{"compound": "Hf0.5Zr0.5O2 with the monoclinic P21/c structure, Er acceptors on 6.25% of the cation sublattice, O-site vacancies (1.56%) providing charge compensation", "system": "polar-phase (001) in-plane lattice, ε_∥ = 0%, this phase in its lowest-energy epitaxial orientation, single quasirandom Hf15Zr15Er2O63 supercell", "method": "r²SCAN+rVV10", "remark": "not checked against measurements", "tr(ε^S)/3 (static, relative)": 18.0, "out-of-plane static dielectric constant (constant strain, long axis parallel to the film normal, twofold axis perpendicular to it)": 15.5, "one third of the trace of the optical dielectric tensor": 4.68, "smallest principal component of the clamped static dielectric tensor": 15.2, "intermediate principal low-frequency dielectric constant at constant strain, ionic plus electronic": 19.2, "maximum principal value of the clamped static dielectric tensor (constant strain)": 19.7}
{"compound": "ZrO2, tetragonal, S.G. P42/nmc", "system": "0% biaxial strain relative to the polar phase's (101) plane, lowest-energy orientation for this phase", "method": "r2SCAN", "remark": "the same calculation in r2SCAN+rVV10 missed its lab check", "tr(ε^S)/3 (static, relative)": 54.8, "clamped static out-of-plane κ for a fourfold axis about 45° to the film normal": 46.4, "smallest principal component of the clamped static dielectric tensor": 17.9, "intermediate principal low-frequency dielectric constant at constant strain, ionic plus electronic": 71.4, "maximum principal value of the clamped static dielectric tensor (constant strain)": 75.1}
{"compound": "ferroelectric orthorhombic (Pca2_1) Hf0.5Zr0.5O2 with 6.25% uncompensated oxygen vacancies (per O site)", "system": "unstressed, disorder represented by a single Hf16Zr16O60 quasirandom cell", "method": "PBEsol", "remark": "not checked against measurements", "tr(ε^S)/3 (static, relative)": 24.1, "one third of the trace of the optical dielectric tensor": 6.36, "clamped static relative permittivity along a (long axis)": 21.9, "constant-strain static dielectric constant, b-axis component": 26.3, "static k value along the polar c axis at fixed strain": 24.1}
{"compound": "polar orthorhombic (Pca21) HfO2 with Ti on 6.25% of the cation sites", "system": "(111) film, 0% epitaxial strain, one Hf30Ti2O64 SQS supercell", "method": "PBEsol", "remark": "not checked against measurements", "tr(ε^S)/3 (static, relative)": 24.4, "out-of-plane static dielectric constant at fixed strain": 24.2, "one third of the trace of the optical dielectric tensor": 5.29, "clamped static relative permittivity along a (long axis)": 21.7, "constant-strain static dielectric constant, b-axis component": 27.2, "static k value along the polar c axis at fixed strain": 24.4}
{"compound": "monoclinic (P21/c) ZrO2 with La on 6.25% of the cation sites and Ta on 6.25% of the cation sites", "system": "clamped to the polar phase's (001) plane at -2% biaxial strain, in its own lowest orientation, one quasi-random Zr28La2Ta2O64 cell", "method": "LDA", "remark": "not checked against measurements", "tr(ε^S)/3 (static, relative)": 19.6, "out-of-plane static dielectric constant (constant strain, long axis parallel to the film normal, twofold axis perpendicular to it)": 16.6, "one third of the trace of the optical dielectric tensor": 5.38, "smallest principal component of the clamped static dielectric tensor": 16.4, "intermediate principal low-frequency dielectric constant at constant strain, ionic plus electronic": 20.6, "maximum principal value of the clamped static dielectric tensor (constant strain)": 21.9}
{"compound": "Hf0.5Zr0.5O2:Te (3.12 cat%) in the monoclinic P21/c phase", "system": "unstressed, disorder represented by a single Zr16Hf15TeO64 quasirandom cell", "method": "LDA", "tr(ε^S)/3 (static, relative)": 19.2, "smallest principal component of the clamped static dielectric tensor": 15.9, "intermediate principal low-frequency dielectric constant at constant strain, ionic plus electronic": 20.1, "maximum principal value of the clamped static dielectric tensor (constant strain)": 21.6}
{"compound": "monoclinic (P21/c) Hf0.5Zr0.5O2 with Al on 12.5% of the cation sites and compensating vacancies on 3.12% of the O sites", "system": "stress-free, one quasi-random Hf14Zr14Al4O62 cell", "method": "r2SCAN", "tr(ε^S)/3 (static, relative)": 18.9, "smallest principal component of the clamped static dielectric tensor": 16.0, "intermediate principal low-frequency dielectric constant at constant strain, ionic plus electronic": 19.6, "maximum principal value of the clamped static dielectric tensor (constant strain)": 21.0}
{"compound": "CaTiO3 (perovskite)", "system": "(111) film at 0% biaxial strain, space group Pnma, pseudocubic axes a ≤ b ≤ c, single domain at 0 K and fixed strain", "method": "r²SCAN+rVV10 with PBEsol's Born charges and ε∞", "remark": "this method missed its lab check; a very soft mode makes the permittivity uncertain normal to the film; functionals disagree over twofold along one direction; functionals disagree on whether it's polar; its symmetry isn't settled; r2SCAN+rVV10 overestimates undoped CaTiO3's permittivity", "average total (electronic + ionic) dielectric constant": 2720, "out-of-plane static κ": 660, "static ε_r (E ∥ a)": 255, "static κ along the b axis": 3960, "c-axis static κ": 3960}
{"compound": "P42/nmc tetragonal Hf0.5Zr0.5O2, Y on 12.5% of cation sites, compensating O vacancies on 3.12% of O sites", "system": "polar-phase (111) in-plane lattice, ε_∥ = +2%, this phase in its lowest-energy epitaxial orientation, single quasirandom Hf14Zr14Y4O62 supercell", "method": "r2SCAN", "remark": "the same calculation in r2SCAN+rVV10 missed its lab check; the tetragonal cell is distorted, and is tetragonal only on average", "tr(ε^S)/3 (static, relative)": 29.8, "clamped static out-of-plane κ for a fourfold axis about 55° to the film normal": 24.2, "smallest principal component of the clamped static dielectric tensor": 22.3, "intermediate principal low-frequency dielectric constant at constant strain, ionic plus electronic": 28.5, "maximum principal value of the clamped static dielectric tensor (constant strain)": 38.8}
{"compound": "Ce-doped t-HfO2 (P42/nmc, 9.38% Ce on cation sites)", "system": "unstressed, disorder represented by a single Hf29Ce3O64 quasirandom cell", "method": "r2SCAN", "remark": "the same calculation in r2SCAN+rVV10 missed its lab check; functionals disagree widely", "tr(ε^S)/3 (static, relative)": 92.9, "smallest principal component of the clamped static dielectric tensor": 19.4, "intermediate principal low-frequency dielectric constant at constant strain, ionic plus electronic": 122.5, "maximum principal value of the clamped static dielectric tensor (constant strain)": 136.8}
{"compound": "tetragonal (P42/nmc) HfO2 co-doped with 6.25 at.% Gd and 6.25 at.% Nb (cation basis)", "system": "unstressed, disorder represented by a single Hf28Gd2Nb2O64 quasirandom cell", "method": "r2SCAN", "remark": "the same calculation in r2SCAN+rVV10 missed its lab check; the tetragonal cell is distorted, and is tetragonal only on average; linear only in small fields", "tr(ε^S)/3 (static, relative)": 47.0, "smallest principal component of the clamped static dielectric tensor": 20.4, "intermediate principal low-frequency dielectric constant at constant strain, ionic plus electronic": 47.8, "maximum principal value of the clamped static dielectric tensor (constant strain)": 72.8}
{"compound": "Pca2_1 ZrO2:(La,Ga) with 3.12% La and 3.12% Ga on the cation sublattice and 1.56% charge-compensating V_O on the O sublattice", "system": "unstressed, disorder represented by a single Zr30LaGaO63 quasirandom cell", "method": "HSE06", "tr(ε^S)/3 (static, relative)": 25.3, "clamped static relative permittivity along a (long axis)": 22.2, "constant-strain static dielectric constant, b-axis component": 26.1, "static k value along the polar c axis at fixed strain": 27.5}
{"compound": "tetragonal HfO2 in P42/nmc with Al at 12.5% and Ce at 6.25% of the cation sites and O vacancies at 3.12% of the O sites for charge neutrality", "system": "unstressed, disorder represented by a single Hf26Al4Ce2O62 quasirandom cell", "method": "HSE06", "remark": "the same calculation in r2SCAN+rVV10 missed its lab check; the tetragonal cell is distorted, and is tetragonal only on average", "tr(ε^S)/3 (static, relative)": 25.2, "smallest principal component of the clamped static dielectric tensor": 19.6, "intermediate principal low-frequency dielectric constant at constant strain, ionic plus electronic": 26.3, "maximum principal value of the clamped static dielectric tensor (constant strain)": 29.6}
{"compound": "HfO2 with the monoclinic P21/c structure, La acceptors on 6.25% of the cation sublattice, O-site vacancies (1.56%) providing charge compensation", "system": "polar-phase (001) in-plane lattice, ε_∥ = -2%, this phase in its lowest-energy epitaxial orientation, single quasirandom Hf30La2O63 supercell", "method": "r2SCAN", "remark": "not checked against measurements", "tr(ε^S)/3 (static, relative)": 17.8, "out-of-plane static dielectric constant (constant strain, long axis parallel to the film normal, twofold axis perpendicular to it)": 15.7, "one third of the trace of the optical dielectric tensor": 4.58, "smallest principal component of the clamped static dielectric tensor": 15.3, "intermediate principal low-frequency dielectric constant at constant strain, ionic plus electronic": 18.6, "maximum principal value of the clamped static dielectric tensor (constant strain)": 19.4}
{"compound": "MgO/BeO superlattice (rock salt, (111) orientation)", "system": "4 and 2 cation planes in turn, stress-free, space group Cm, pseudocubic axes a ≤ b ≤ c, single domain at 0 K and fixed strain", "method": "PBEsol", "remark": "not checked against measurements; the rock-salt cell is partly reconstructed; functionals give different space groups; r2SCAN+rVV10 misses the rise in permittivity seen in real (Be,Mg)O films", "average total (electronic + ionic) dielectric constant": 10.9, "cross-plane static dielectric constant κ": 10.2, "static ε_r (E ∥ a)": 10.2, "static κ along the b axis": 10.4, "c-axis static κ": 12.0}
{"compound": "polar orthorhombic (Pca21) HfO2 with Al on 3.12% of the cation sites and V on 3.12% of the cation sites", "system": "unstressed, disorder represented by a single Hf30AlVO64 quasirandom cell", "method": "r²SCAN+rVV10", "tr(ε^S)/3 (static, relative)": 24.3, "clamped static relative permittivity along a (long axis)": 21.8, "constant-strain static dielectric constant, b-axis component": 25.8, "static k value along the polar c axis at fixed strain": 25.2}